Simulation summary

- CaFe2S4 (I4_1/amd): DFT-PBEsol (remark: doubtful: the average over energy may be far from the value at the Fermi level itself, and can even change the other way) average DOS within approximately ±0.4 eV of the Fermi level 0.777 states/eV per atom
- Ti2TaNbCo8 (R3m), pressure: 2.5 GPa: DFT-PBEsol average DOS within approximately ±0.4 eV of the Fermi level 1.394 states/eV per atom
- Ca3TaO4 (Pm-3m): DFT-PBEsol (remark: doubtful) average DOS within approximately ±0.4 eV of the Fermi level 0.336 states/eV per atom
- C14 Laves phase NbFe2 (P63/mmc), +2% biaxial strain in the (0001) plane: RPBE average DOS within approximately ±0.4 eV of the Fermi level 1.290 states/eV per atom, spin polarization near the Fermi level -3.45 %, largest on-site spin moment 1.911 μB
- V2WTiO8 (Pm): DFT-PBE average DOS within approximately ±0.4 eV of the Fermi level 0.388 states/eV per atom, spin polarization near the Fermi level 69.21 %
- MoSiC2 (Pm), Pm atomic arrangement with 50% mixed pairs: DFT-PBE average DOS within approximately ±0.4 eV of the Fermi level 0.490 states/eV per atom, ΔE vs. R3m order 0.010 meV/atom
- Ta2S5 (Pmm2): DFT-PBE average DOS within approximately ±0.4 eV of the Fermi level 0.309 states/eV per atom
- LiCuTi4S8 (F-43m), +1% strain applied along the [111] axis: GFN1-xTB (tight binding) average DOS within approximately ±0.4 eV of the Fermi level 0.923 states/eV per atom, strain-induced change in total energy 0.508 meV/atom, applied uniaxial stress (σ > 0 for tension) 0.860 GPa